Ru$_{2}$P (Fm$\bar{3}$m, #225) was studied in PET-OMat-S (machine-learned potential) (remark: without LO-TO splitting), where its highest-frequency Γ mode without LO–TO splitting equals 353 cm⁻¹.
Within SCAN, NdS (Fm$\bar{3}$m, #225) (+1.2% [001] uniaxial strain) is found to have a D(E) averaged from about 0.2 eV below to about 0.2 eV above E$_{F}$ of 1.159 states/eV per atom, an average v$_{F}$ of 2.433 10⁵ m/s, a near-E$_{F}$ spin polarization of 73.14 % and a maximum site-projected spin moment of 2.930 μ_B.
Within DFT (PBE), HfZrO$_{4}$ (Pc, #7) (biaxial ε$_{∥}$ = -0.75%, (100) plane) is found to have an E$_{strained}$ − E$_{unstrained}$ of 1.816 meV atom⁻¹ and a mean in-plane stress (negative in compression) of -3.010 GPa.
Within DFT-LDA, YScInN3 (P3m1) (-1% uniaxial strain along [0001]) (remark: doubtful) is found to have a hole effective mass (harmonic mean over directions) of 0.565 m0.